First-principles data

At the r²SCAN on r²SCAN+rVV10 geometries level, the reaction Si-O + NH3 → Si-NH2 + H-O of one molecule with one Si-O bond in ZrSiO4 glass (mean from a sample of 3 typical bonds) (remark: barely checked against measurements; a learned potential made the glass; probably about 0.2 eV too low, to judge by coupled cluster on molecules; the search is unsure in glasses with a metal; at some sites a higher saddle may lie on the way) shows an ETS (vs. free gas + empty glass) of 2.39 eV.
At the hybrid DFT (HSE06) level, the point defect Mg_B in h-BN (at the measured lattice, charge +1, spin 1, about C3v symmetry, nucleus: B with 3 N at 1.44 to 1.45 Å, 2.78 Å from the atom with the most spin, mean of 3 alike) shows a CQ(¹¹B) of 3.72 MHz, an asymmetry parameter η of 0.04 and a Voronoi atomic spin population ρ of 0.001 electrons.